Computed values

1. hexafluoroacetylacetone (enol) adsorbed on bare hexagonal La2O3(0001), molecular adsorption, coverage 0.83 nm⁻²: r²SCAN+rVV10 minimum C-La distance between adsorbate C and surface La 2.94 Å, minimum F-La distance between adsorbate F and surface La 2.90 Å, minimum O-La distance between adsorbate O and surface La 2.55 Å, minimum C-O distance between adsorbate C and surface O 1.40 Å